Relaxed structures from a DFT study of an As vacancy near the interface of Al2O3 on Ga-terminated GaAs(001)

They can include metastable forms and reference structures, such as a clean host or a free molecule. Learned potentials proposed many of the starting structures, and made any amorphous part.

A periodic cell (Al56As47Ga56H2O95, charge +3), relaxed in r2SCAN:
256
Lattice="11.3358 0 0 0 11.3358 0 -0.0466 0.1965 31.2178" pbc="T T T"
Ga 8.152 2.735 0.249
Ga 8.652 8.693 0.154
Ga 2.569 8.81 0.231
O 1.714 4.083 0.284
Ga 5.782 5.498 0.309
Ga 0.121 11.243 0.301
Ga 5.265 0.464 0.491
Ga 2.855 2.893 0.986
As 9.805 4.284 1.374
As 1.248 7.143 1.469
As 7.051 7.259 1.477
As 4.094 10.047 1.704
As 9.884 10.052 1.733
As 1.323 1.321 1.908
As 6.96 1.457 1.877
As 4.362 4.439 1.945
Ga 8.448 5.733 2.882
Ga 11.212 2.961 2.956
Ga 2.68 5.829 3.004
Ga 11.28 8.524 3.024
Ga 5.598 8.596 2.975
Ga 8.445 0.038 3.175
Ga 5.697 2.968 3.307
Ga 2.772 11.335 3.276
As 1.316 4.338 4.432
As 9.835 7.114 4.428
As 4.151 7.212 4.441
As 9.841 1.558 4.492
As 6.99 9.948 4.51
As 4.194 1.503 4.588
As 7.131 4.43 4.555
As 1.304 9.914 4.566
Ga 5.584 5.8 5.849
Ga 5.627 0.079 5.931
Ga 11.248 0.093 5.871
Ga 2.721 2.93 5.89
Ga 8.473 2.951 5.938
Ga 11.251 5.734 5.862
Ga 8.425 8.518 5.865
Ga 2.764 8.555 5.925
As 1.325 1.49 7.332
As 7.037 1.52 7.34
As 4.18 4.353 7.28
As 1.332 7.145 7.328
As 6.997 7.156 7.343
As 4.181 9.996 7.322
As 9.83 9.987 7.284
As 9.874 4.343 7.364
Ga 2.765 0.058 8.696
Ga 8.467 0.089 8.701
Ga 11.256 2.9 8.746
Ga 5.605 2.959 8.698
Ga 2.756 5.726 8.692
Ga 8.418 5.734 8.74
Ga 5.585 8.601 8.708
Ga 11.23 8.573 8.7
As 4.147 1.518 10.124
As 1.355 4.324 10.123
As 4.204 7.151 10.148
As 7.046 9.979 10.142
As 9.851 1.47 10.191
As 7.006 4.33 10.199
As 9.817 7.175 10.159
As 1.316 10.026 10.171
Ga 5.879 0.365 11.311
Ga 2.443 8.257 11.336
Ga 2.759 2.949 11.539
Ga 11.253 5.725 11.5
Ga 11.253 0.082 11.642
Ga 8.402 2.86 11.591
Ga 5.601 5.765 11.609
Ga 8.459 8.61 11.605
As 4.153 4.336 12.935
As 9.876 4.3 12.914
As 1.355 1.572 12.998
As 6.977 7.262 13.025
As 6.985 1.444 13.146
As 1.28 7.064 13.074
As 9.877 9.972 13.053
Ga 8.507 5.768 14.247
Ga 5.498 2.989 14.401
Ga 2.796 5.654 14.439
Ga 11.261 3.009 14.457
Ga 11.293 8.596 14.497
Ga 8.46 11.291 14.516
Ga 2.618 0.483 14.732
Ga 5.797 8.307 14.924
As 7.027 4.443 15.573
As 9.894 1.477 15.803
As 9.855 7.043 15.83
As 1.667 9.918 15.756
As 3.944 7.173 15.919
As 1.362 4.316 15.97
As 4.18 1.742 16.056
As 7.15 9.966 16.162
Ga 8.265 2.906 16.903
Ga 0.262 0.193 16.983
Ga 5.643 5.802 17.05
Ga 5.842 0.411 17.286
Ga 0.184 5.989 17.348
Ga 8.247 7.96 17.413
Ga 2.355 2.757 17.682
Ga 2.628 8.62 17.841
O 7.033 1.791 17.863
O 6.666 7.142 17.948
O 0.908 7.709 17.899
H 4.973 4.744 17.961
O 1.312 1.233 18.192
O 8.734 3.738 18.437
O 11.218 10.389 18.396
O 4.334 8.421 18.613
O 4.776 11.299 18.71
Al 11.101 8.699 18.848
O 11.275 5.105 18.93
O 9.443 7.973 18.889
O 2.85 3.92 19.019
O 2.362 9.988 19.247
Al 7.545 2.433 19.512
Al 5.812 7.623 19.569
Al 1.131 11.288 19.599
Al 10.043 3.889 19.687
Al 4.118 9.776 19.813
O 6.39 3.787 20.057
Al 4.388 4.068 20.143
Al 5.2 0.835 20.16
Al 1.389 4.784 20.171
O 4.893 6.037 20.192
O 6.919 0.791 20.302
O 9.15 2.314 20.28
O 0.363 3.183 20.339
O 1.887 6.64 20.299
O 6.108 9.352 20.317
O 7.326 6.907 20.406
Al 8.869 7.674 20.626
O -0.007 8.621 20.607
O 4.341 2.267 20.745
O 10.892 11.28 20.741
Al 7.242 5.191 20.819
O 9.054 4.925 20.857
O 1.86 0.891 21.009
Al 3.472 6.7 21.073
O 3.939 8.436 21.142
O 8.736 9.363 21.104
Al 7.33 10.504 21.183
O 4.288 11.035 21.201
Al 9.742 1.135 21.344
O 3.058 4.676 21.3
Al 0.571 7.092 21.441
Al 10.391 9.819 21.613
Al 0.902 2.223 21.676
O 0.309 5.303 21.655
Al 3.372 1.206 21.877
O 9.893 7.136 22.062
O 8.571 0.239 22.204
Al 5.013 9.274 22.333
Al 9.994 5.255 22.414
O 6.752 5.196 22.523
O 10.77 1.851 22.607
O 2.184 2.724 22.823
O 6.467 10.328 22.812
O 3.549 6.575 22.93
O 1.049 7.682 23.046
O 6.052 7.866 23.042
Al 2.976 4.478 23.063
O 6.669 2.098 23.257
O 9.022 3.844 23.301
O 10.76 9.7 23.331
Al 5.391 6.179 23.353
O 3.99 0.832 23.49
Al 7.229 3.782 23.514
O 4.627 4.38 23.63
O 3.71 9.396 23.626
Al 7.663 0.331 23.75
Al 2.632 7.913 23.849
Al 10.647 7.61 23.86
Al 9.843 2.448 24.006
O 10.64 5.812 24.037
Al 7.167 8.818 24.115
O 1.491 0.681 24.294
Al 5.346 1.602 24.296
O 8.258 10.169 24.545
Al 0.379 10.662 24.497
Al 3.073 10.89 24.499
Al 1.54 2.559 24.64
O 2.02 4.431 24.573
O 8.774 7.791 24.69
O 8.761 1.38 24.832
O 11.158 3.073 24.962
O 1.759 9.675 25.045
O 5.297 6.28 25.1
O 6.431 0.474 25.211
O 6.819 4.208 25.155
Al 5.01 4.446 25.43
Al 10.87 4.791 25.415
O 4.688 2.64 25.528
O 2.312 7.169 25.504
Al 9.476 9.381 25.527
O 11.012 8.168 25.59
O 6.121 8.942 25.629
O 10.6 10.776 25.84
Al 2.239 5.445 26.043
O 3.992 11.387 25.967
O 9.389 5.123 26.337
Al 1.323 8.452 26.272
Al 7.794 1.143 26.424
O 2.034 2.299 26.394
Al 5.853 7.327 26.368
Al 5.654 10.508 26.388
Al 8.961 7.082 26.52
Al 3.713 1.73 26.625
Al 7.606 4.56 26.714
O 3.748 4.846 26.664
O 0.621 5.218 26.757
O 7.338 6.492 26.833
O 7.931 2.775 27.037
O 8.86 8.896 27.107
O 4.601 7.216 27.597
Al 10.542 11.089 27.57
O 6.679 11.488 27.621
O 9.074 0.678 27.813
Al 0.868 2.293 27.795
O 6.049 4.513 27.797
O 2.092 9.003 27.785
O 4.839 9.819 27.866
O 0.708 0.547 28.035
O 10.678 3.153 28
O 9.953 6.906 28.008
Al 10.407 5.161 28.109
O 4.357 1.673 28.24
Al 4.507 5.52 28.272
Al 9.017 2.646 28.432
Al 3.752 8.523 28.414
O 11.008 9.689 28.512
O 8.634 4.503 28.759
Al 9.657 8.539 28.768
Al 4.835 11.303 28.78
Al 1.428 10.347 28.923
O 1.857 2.824 29.152
O 3.053 5.351 29.161
Al 7.693 11.448 29.221
Al 6.956 4.854 29.285
O 3.029 11.276 29.312
Al 3.14 1.706 29.549
O 0.104 5.336 29.595
O 5.699 6.04 29.725
O 8.424 9.834 29.718
Al 1.715 4.561 29.819
O 8.285 1.84 29.885
O 3.535 8.454 30.097
O 6.013 11.44 30.098
H 10.76 0.953 30.397
O 9.778 7.718 30.48
O 1.168 10.129 30.71
O 6.894 4.218 30.926
O 3.937 1.96 31.078
Ga 10.849 6.255 31.129

A periodic cell (Al56As47Ga56H2O95, charge +3), relaxed in r2SCAN:
256
Lattice="11.3358 0 0 0 11.3358 0 -0.0466 0.1965 31.2178" pbc="T T T"
Ga 8.667 8.718 0.147
Ga 8.16 2.76 0.236
Ga 2.579 8.841 0.218
O 1.697 4.091 0.283
Ga 5.793 5.534 0.294
Ga 0.136 11.27 0.294
Ga 5.275 0.497 0.478
Ga 2.868 2.922 0.974
As 9.813 4.316 1.375
As 1.259 7.177 1.467
As 7.062 7.296 1.479
As 4.1 10.086 1.703
As 9.899 10.083 1.734
As 1.339 1.351 1.911
As 6.966 1.499 1.88
As 4.369 4.477 1.937
Ga 8.462 5.776 2.897
Ga 11.224 2.999 2.968
Ga 2.699 5.88 3.02
Ga 5.618 8.64 2.99
Ga 11.306 8.567 3.044
Ga 8.458 0.079 3.183
Ga 2.793 0.041 3.296
Ga 5.706 3.019 3.32
As 1.33 4.386 4.431
As 9.849 7.165 4.436
As 9.855 1.6 4.501
As 4.167 7.269 4.456
As 7.004 9.998 4.522
As 4.21 1.551 4.6
As 7.134 4.492 4.571
As 1.325 9.962 4.588
Ga 11.258 0.141 5.926
Ga 2.746 2.998 5.925
Ga 11.28 5.795 5.893
Ga 5.603 5.878 5.918
Ga 8.456 8.583 5.91
Ga 5.632 0.116 5.98
Ga 8.473 2.994 5.96
Ga 2.805 8.62 5.986
As 1.372 1.537 7.345
As 4.198 4.416 7.309
As 1.354 7.205 7.345
As 9.842 10.043 7.333
As 7.052 1.562 7.353
As 9.88 4.4 7.355
As 6.997 7.287 7.395
As 4.206 10.057 7.395
Ga 5.576 2.953 8.739
Ga 11.299 2.969 8.743
Ga 8.447 5.834 8.748
Ga 2.793 0.128 8.823
Ga 8.409 0.093 8.779
Ga 2.805 5.824 8.761
Ga 11.284 8.648 8.769
Ga 5.638 8.747 8.906
As 1.353 4.404 10.115
As 6.978 4.413 10.149
As 9.913 1.466 10.154
As 4.214 1.563 10.21
As 4.2 7.245 10.202
As 9.827 7.259 10.173
As 1.37 10.036 10.229
As 6.983 10.259 10.371
Ga 8.705 3.19 11.284
Ga 2.727 2.983 11.528
Ga -0.011 5.858 11.534
Ga 5.587 5.825 11.646
Ga 8.381 8.661 11.61
Ga -0.005 0.126 11.692
Ga 2.826 8.651 11.686
Ga 5.67 0.55 12.005
As 4.165 4.317 12.923
As 9.968 4.363 12.93
As 1.44 1.536 13.039
As 1.397 7.136 13.04
As 7.004 7.253 13.04
As 9.915 9.944 13.037
As 4.326 10.088 13.042
Ga 5.524 2.599 14.04
Ga 8.451 5.704 14.27
Ga 0 2.95 14.434
Ga 2.903 0.107 14.489
Ga 2.821 5.66 14.455
Ga -0.006 8.515 14.518
Ga 5.546 8.588 14.596
Ga 8.738 10.979 14.845
As 6.922 4.225 15.355
As 9.916 1.502 15.832
As 9.835 6.973 15.816
As 1.593 9.898 15.779
As 4.165 1.636 15.911
As 4.031 7.159 15.877
As 1.381 4.294 15.952
As 7.055 9.867 16.174
Ga 8.192 2.906 16.877
Ga 0.28 0.157 16.998
Ga 5.62 5.691 16.97
Ga 5.811 0.413 17.235
Ga 0.181 5.956 17.341
Ga 8.213 7.884 17.387
Ga 2.394 2.7 17.629
Ga 2.61 8.597 17.791
O 7.012 1.766 17.857
H 5.075 4.601 17.936
O 6.657 7.019 17.907
O 0.884 7.671 17.9
O 1.336 1.197 18.187
O 8.702 3.722 18.408
O 11.189 10.375 18.424
O 4.322 8.382 18.587
O 4.768 11.266 18.676
Al 11.078 8.674 18.836
O 11.262 5.062 18.915
O 9.417 7.947 18.871
O 2.854 3.871 18.981
O 2.351 9.953 19.232
Al 7.53 2.401 19.497
Al 5.797 7.563 19.512
Al 1.128 11.253 19.597
Al 10.026 3.857 19.66
Al 4.103 9.735 19.783
Al 5.192 0.797 20.123
O 6.384 3.751 20.057
Al 4.378 4.033 20.103
O 9.145 2.278 20.244
Al 1.375 4.743 20.152
O 4.875 6.004 20.155
O 6.909 0.756 20.29
O 0.35 3.149 20.331
O 1.868 6.602 20.278
O 6.085 9.307 20.311
O 7.312 6.877 20.379
Al 8.851 7.654 20.606
O -0.027 8.591 20.598
O 4.336 2.229 20.717
O 9.045 4.888 20.843
Al 7.236 5.161 20.798
O 10.891 11.259 20.761
O 1.854 0.859 21.009
Al 3.457 6.671 21.036
O 3.901 8.408 21.125
O 8.722 9.341 21.099
Al 7.315 10.478 21.167
O 4.287 10.999 21.179
Al 9.732 1.115 21.333
O 3.047 4.64 21.268
Al 0.56 7.062 21.423
O 0.299 5.275 21.647
Al 10.38 9.792 21.605
Al 0.894 2.194 21.668
Al 3.377 1.171 21.849
O 9.871 7.109 22.048
O 8.555 0.226 22.195
Al 4.997 9.252 22.29
Al 9.982 5.235 22.398
O 6.742 5.182 22.505
O 10.754 1.839 22.6
O 2.167 2.713 22.815
O 6.457 10.302 22.803
O 3.534 6.542 22.901
Al 2.963 4.461 23.033
O 1.035 7.662 23.028
O 6.034 7.849 23.024
O 6.66 2.084 23.246
O 9.007 3.833 23.297
Al 5.38 6.164 23.326
O 10.741 9.675 23.33
O 3.982 0.812 23.47
Al 7.215 3.77 23.497
O 4.616 4.359 23.605
O 3.695 9.377 23.602
Al 7.652 0.328 23.738
Al 10.634 7.597 23.846
Al 2.627 7.888 23.814
Al 9.833 2.441 23.997
O 10.627 5.8 24.027
Al 7.143 8.825 24.085
O 1.48 0.673 24.283
Al 5.331 1.593 24.276
O 8.239 10.167 24.54
Al 0.368 10.653 24.482
Al 3.063 10.872 24.478
Al 1.53 2.55 24.622
O 2.019 4.421 24.56
O 8.765 7.789 24.679
O 8.749 1.377 24.828
O 11.149 3.066 24.957
O 1.746 9.672 25.036
O 6.797 4.194 25.143
O 5.276 6.267 25.078
O 6.418 0.473 25.204
Al 4.985 4.435 25.4
Al 10.861 4.784 25.406
O 4.668 2.63 25.508
O 2.31 7.162 25.483
Al 9.465 9.375 25.506
O 11.003 8.153 25.585
O 6.103 8.937 25.611
O 10.588 10.771 25.828
Al 2.235 5.439 26.02
O 3.979 11.374 25.952
O 9.381 5.118 26.335
Al 5.836 7.319 26.34
Al 1.32 8.444 26.252
Al 7.782 1.149 26.412
O 2.024 2.293 26.383
Al 5.644 10.503 26.371
Al 8.953 7.082 26.505
Al 3.699 1.716 26.606
Al 7.589 4.56 26.69
O 3.743 4.842 26.659
O 0.618 5.216 26.746
O 7.327 6.488 26.808
O 7.927 2.781 27.036
O 8.855 8.898 27.097
O 4.593 7.213 27.584
Al 10.533 11.087 27.555
O 6.666 11.493 27.616
O 9.064 0.679 27.811
Al 0.864 2.294 27.783
O 6.057 4.515 27.807
O 2.088 9.001 27.773
O 4.839 9.82 27.859
O 0.698 0.549 28.027
O 10.678 3.156 27.996
O 9.937 6.905 28.004
Al 10.405 5.164 28.1
O 4.353 1.677 28.22
Al 4.516 5.517 28.261
Al 9.016 2.656 28.427
Al 3.751 8.525 28.401
O 11.004 9.694 28.507
O 8.651 4.504 28.779
Al 9.654 8.542 28.751
Al 4.847 11.312 28.761
Al 1.425 10.354 28.905
O 1.852 2.825 29.145
O 3.094 5.324 29.194
Al 7.697 11.46 29.207
Al 6.974 4.878 29.281
O 3.033 11.283 29.303
Al 3.144 1.714 29.533
O 0.118 5.354 29.582
O 5.727 6.078 29.715
O 8.425 9.848 29.715
Al 1.72 4.561 29.813
O 8.29 1.852 29.885
O 3.535 8.46 30.089
O 6.015 11.46 30.092
H 10.771 0.993 30.405
O 9.786 7.735 30.476
O 1.17 10.151 30.702
O 6.9 4.246 30.928
O 3.939 1.985 31.065
Ga 10.86 6.274 31.113

A periodic cell (Al56As47Ga56H2O95, charge +3), relaxed in r2SCAN:
256
Lattice="11.3358 0 0 0 11.3358 0 -0.0466 0.1965 31.2178" pbc="T T T"
Ga 8.65 8.703 0.144
Ga 8.144 2.74 0.242
Ga 2.567 8.82 0.218
O 1.701 4.088 0.282
Ga 5.776 5.509 0.3
Ga 0.12 11.248 0.298
Ga 5.258 0.47 0.478
Ga 2.846 2.896 0.976
As 9.803 4.292 1.37
As 1.244 7.155 1.468
As 7.048 7.27 1.48
As 4.087 10.059 1.706
As 9.881 10.057 1.736
As 1.322 1.324 1.915
As 6.947 1.466 1.879
As 4.35 4.446 1.94
Ga 8.445 5.744 2.896
Ga 11.203 2.969 2.973
Ga 2.672 5.841 3.018
Ga 11.28 8.531 3.041
Ga 5.598 8.605 2.992
Ga 8.436 0.044 3.184
Ga 5.675 2.969 3.319
Ga 2.771 11.342 3.297
As 1.301 4.351 4.439
As 9.827 7.128 4.441
As 4.142 7.229 4.448
As 9.832 1.564 4.498
As 6.981 9.961 4.526
As 4.168 1.519 4.616
As 7.114 4.439 4.552
As 1.301 9.924 4.58
Ga 11.236 0.099 5.915
Ga 11.242 5.743 5.906
Ga 5.569 5.809 5.884
Ga 8.429 8.541 5.916
Ga 5.608 0.083 5.971
Ga 2.688 2.949 5.952
Ga 8.453 2.956 5.964
Ga 2.765 8.566 5.969
As 7.026 1.527 7.348
As 4.162 4.374 7.302
As 1.32 7.158 7.344
As 9.83 10.009 7.326
As 1.266 1.518 7.382
As 9.852 4.347 7.381
As 6.991 7.165 7.356
As 4.163 10.016 7.36
Ga 5.604 2.978 8.733
Ga 2.714 0.074 8.765
Ga 8.476 0.137 8.764
Ga 8.411 5.734 8.804
Ga 2.752 5.759 8.758
Ga 5.579 8.593 8.767
Ga 11.255 8.601 8.767
Ga 11.164 2.898 8.87
As 4.151 1.557 10.119
As 1.334 4.329 10.142
As 7.08 10.009 10.138
As 6.984 4.332 10.224
As 4.138 7.215 10.169
As 9.825 7.184 10.173
As 1.312 10.02 10.222
As 9.681 1.548 10.352
Ga 5.4 11.228 11.331
Ga 11.25 0.147 11.645
Ga 2.729 2.934 11.581
Ga 11.25 5.729 11.552
Ga 5.565 5.814 11.574
Ga 8.415 8.57 11.632
Ga 2.73 8.579 11.666
Ga 7.999 2.784 11.951
As 9.827 4.244 12.883
As 4.191 4.326 12.909
As 1.388 1.519 13.038
As 1.341 7.066 13.04
As 6.995 7.204 13.028
As 9.918 9.934 13.028
As 4.26 10.006 13.039
Ga 5.813 2.888 14.047
Ga 8.559 5.754 14.272
Ga 2.96 0.2 14.45
Ga 11.286 2.987 14.407
Ga 2.839 5.658 14.451
Ga 0.049 8.56 14.516
Ga 5.589 8.552 14.589
Ga 8.747 10.991 14.828
As 7.021 4.42 15.5
As 9.928 1.504 15.828
As 4.321 1.729 15.767
As 9.886 7.051 15.826
As 1.668 9.96 15.758
As 1.37 4.305 15.934
As 4.025 7.184 15.874
As 7.059 9.889 16.155
Ga 8.237 2.924 16.89
Ga 0.314 0.182 16.981
Ga 5.624 5.775 17.023
Ga 5.831 0.463 17.205
Ga 0.205 5.99 17.346
Ga 8.235 7.933 17.39
Ga 2.376 2.76 17.628
Ga 2.636 8.634 17.779
O 7.037 1.799 17.858
O 6.675 7.092 17.937
O 0.916 7.708 17.9
H 5.048 4.681 17.965
O 1.373 1.229 18.171
O 8.74 3.738 18.424
O 11.222 10.408 18.414
O 4.341 8.416 18.586
O 4.786 11.315 18.646
Al 11.106 8.707 18.835
O 11.287 5.095 18.921
O 9.442 7.983 18.874
O 2.869 3.908 18.981
O 2.373 9.988 19.227
Al 7.556 2.433 19.502
Al 5.819 7.609 19.536
Al 1.15 11.284 19.591
Al 10.052 3.885 19.673
Al 4.121 9.77 19.777
Al 5.213 0.834 20.101
O 6.407 3.786 20.055
Al 4.4 4.067 20.101
Al 1.396 4.774 20.159
O 4.896 6.039 20.17
O 6.928 0.787 20.288
O 9.162 2.311 20.268
O 0.372 3.176 20.331
O 1.885 6.631 20.286
O 6.105 9.344 20.311
O 7.333 6.909 20.397
Al 8.874 7.684 20.608
O -0.006 8.62 20.598
O 4.356 2.263 20.707
O 9.065 4.92 20.849
Al 7.256 5.192 20.806
O 10.909 11.286 20.756
O 1.873 0.888 21.003
Al 3.473 6.703 21.042
O 3.926 8.439 21.12
O 8.74 9.37 21.1
Al 7.332 10.51 21.169
O 4.307 11.037 21.158
Al 9.749 1.137 21.34
O 3.063 4.665 21.268
Al 0.573 7.088 21.426
Al 10.399 9.819 21.604
Al 0.911 2.216 21.669
O 0.317 5.299 21.653
Al 3.4 1.197 21.836
O 9.895 7.137 22.05
O 8.571 0.25 22.2
Al 5.016 9.274 22.294
Al 9.999 5.258 22.403
O 6.758 5.202 22.512
O 10.773 1.859 22.605
O 2.181 2.736 22.816
O 6.47 10.327 22.803
O 3.548 6.571 22.903
Al 2.972 4.48 23.033
O 1.05 7.685 23.032
O 6.048 7.87 23.026
O 6.672 2.102 23.249
O 9.021 3.851 23.301
Al 5.391 6.183 23.328
O 10.755 9.699 23.33
O 3.995 0.831 23.461
Al 7.229 3.788 23.501
O 4.625 4.382 23.604
O 3.709 9.4 23.598
Al 7.664 0.344 23.74
Al 10.649 7.618 23.845
Al 2.639 7.913 23.82
Al 9.845 2.456 23.999
O 10.638 5.82 24.031
Al 7.158 8.838 24.091
O 1.492 0.69 24.284
Al 5.341 1.608 24.276
O 8.251 10.183 24.543
Al 0.38 10.671 24.486
Al 3.073 10.894 24.471
Al 1.542 2.57 24.623
O 2.028 4.44 24.56
O 8.774 7.803 24.681
O 8.76 1.392 24.831
O 11.16 3.082 24.959
O 1.761 9.687 25.032
O 6.805 4.208 25.145
O 5.286 6.284 25.079
O 6.427 0.487 25.205
Al 4.993 4.452 25.399
Al 10.868 4.799 25.408
O 4.673 2.646 25.505
O 2.321 7.178 25.485
Al 9.476 9.388 25.509
O 11.013 8.172 25.583
O 6.114 8.949 25.613
O 10.6 10.784 25.832
O 3.989 11.392 25.947
Al 2.242 5.455 26.023
Al 1.329 8.46 26.25
O 9.386 5.126 26.337
Al 5.844 7.332 26.345
Al 7.788 1.158 26.414
O 2.03 2.306 26.385
Al 5.648 10.515 26.368
Al 8.958 7.092 26.505
Al 3.707 1.732 26.606
Al 7.594 4.569 26.695
O 3.751 4.855 26.658
O 0.624 5.228 26.748
O 7.333 6.499 26.812
O 7.928 2.788 27.04
O 8.862 8.908 27.097
O 4.602 7.221 27.589
Al 10.536 11.095 27.559
O 6.667 11.5 27.617
O 9.065 0.684 27.812
Al 0.866 2.301 27.781
O 6.06 4.522 27.807
O 2.088 9.009 27.773
O 4.836 9.826 27.852
O 0.701 0.556 28.031
O 10.679 3.161 27.996
O 9.944 6.913 28.002
Al 10.407 5.169 28.099
O 4.352 1.683 28.223
Al 4.518 5.524 28.263
Al 9.017 2.66 28.431
Al 3.751 8.531 28.4
O 11.004 9.701 28.513
O 8.651 4.51 28.782
Al 9.655 8.546 28.753
Al 4.844 11.316 28.758
Al 1.425 10.357 28.908
O 1.852 2.828 29.146
O 3.089 5.331 29.187
Al 7.693 11.457 29.208
Al 6.971 4.873 29.286
O 3.032 11.282 29.299
Al 3.139 1.712 29.532
O 0.117 5.353 29.584
O 5.721 6.069 29.723
O 8.419 9.843 29.715
Al 1.722 4.564 29.813
O 8.285 1.848 29.885
O 3.53 8.455 30.087
O 6.009 11.451 30.091
H 10.754 0.971 30.409
O 9.777 7.727 30.475
O 1.169 10.142 30.704
O 6.889 4.229 30.929
O 3.927 1.966 31.071
Ga 10.85 6.265 31.113
